DFT results

Ga2 In5 Sb7 (No. 119) was studied in DFT-PBEsol, where its bulk modulus B equals 45 GPa. Al4 Ga3 In1 Sb8 (No. 160) was studied in MACE-MPA-0 (machine-learned potential), where its bulk modulus B equals 49 GPa. In2 Pd1 (No. 225) was studied in DFT (LDA), where its bulk modulus B equals 103 GPa. Within DFT-r2SCAN, Au1 In4 Ni1 (No. 123) is found to have a bulk modulus B of 84 GPa. C1 Ge3 Si2 Sn2 (No. 35) was studied in PET-MAD-S 1.6 (machine-learned potential), where its bulk modulus B equals 80 GPa. Within DFT-PBEsol, In1 N4 Sc2 Y1 (No. 166) is found to have a bulk modulus B of 192 GPa. Mg3 Pb1 Se4 (No. 121) was studied in DFT-PBEsol, where its bulk modulus B equals 43 GPa. Within DFT-PBEsol, Ca4 H1 I1 P2 (No. 166) is found to have a bulk modulus B of 33 GPa. C3 Hf1 Ta1 W1 (No. 44) was studied in PET-OMAD-S (machine-learned potential), where its bulk modulus B equals 295 GPa. Within MACE-MPA-0 (machine-learned potential), Al4 Co1 Ir2 Ni1 (No. 65) is found to have a bulk modulus B of 213 GPa. Within DFT-PBEsol, Mg3MnSe2Te2 (R3m) (remark: not the ground state) is found to have a bulk modulus B of 43 GPa. Li1 P1 Se4 Zn1 (No. 82) was studied in MACE-MPA-0 (machine-learned potential), where its bulk modulus B equals 23 GPa. Within AFQMC, NaCl-type BaO is found to have a bulk modulus B of 76 GPa. In experiments on it, the bulk modulus is 74.06 GPa (298 K, isothermal). Within PET-OMat-S (machine-learned potential), VCuAs (P4/nmm) is found to have a bulk modulus B of 113 GPa. Al4 Fe6 Hf1 Mn1 (No. 12) was studied in MACE-MPA-0 (machine-learned potential), where its bulk modulus B equals 141 GPa. Within DFT-r2SCAN, N2 S1 Ti2 (No. 164) is found to have a bulk modulus B of 181 GPa. Lu2O2S (P63/mmc) was studied in PET-OMat-S+D3(BJ) (machine-learned potential), where its bulk modulus B equals 138 GPa. In3 Ti5 (No. 65) was studied in DFT-PBEsol, where its bulk modulus B equals 111 GPa. K2AgRhH6 (P-3m1) was studied in DFT-PBEsol, where its bulk modulus B equals 24 GPa. Within DFT-PBEsol, Cd3 S1 Se4 Zn2 (No. 44) is found to have a bulk modulus B of 58 GPa. Pb1 Se5 Sn4 (No. 166) was studied in MACE-MPA-0 (machine-learned potential), where its bulk modulus B equals 47 GPa. Within PET-OMAD-S (machine-learned potential), CdHg2S2Se (R3m) is found to have a bulk modulus B of 55 GPa. Within MACE-MPA-0 (machine-learned potential), ordered Mg0.5Hg0.5S (No. 122) is found to have a bulk modulus B of 52 GPa. Al1 La2 Mg1 (No. 225) was studied in DFT-r2SCAN, where its bulk modulus B equals 42 GPa. Within PET-MAD-S 1.6 (machine-learned potential), Zr2Ge (I4/mcm) is found to have a bulk modulus B of 113 GPa. B1 C1 Ga2 Ti6 (No. 12) was studied in DFT-PBEsol, where its bulk modulus B equals 147 GPa. Au1 In1 Sn1 (No. 139) was studied in MACE-MPA-0 (machine-learned potential), where its bulk modulus B equals 55 GPa. C1 Ca1 N1 Ni1 (No. 129) was studied in MACE-MPA-0 (machine-learned potential), where its bulk modulus B equals 128 GPa. Ni1 Rh3 Zr8 (No. 89) was studied in DFT-PBEsol, where its bulk modulus B equals 138 GPa. Within PET-OMAD-S (machine-learned potential), Au1 Ga2 In1 La1 (No. 44) is found to have a bulk modulus B of 78 GPa. Within DFT-PBEsol, V2WRh (P4/mmm) is found to have a bulk modulus B of 254 GPa. Within DFT-PBEsol, Ag1 Li1 Na1 Sb1 (No. 186) is found to have a bulk modulus B of 39 GPa.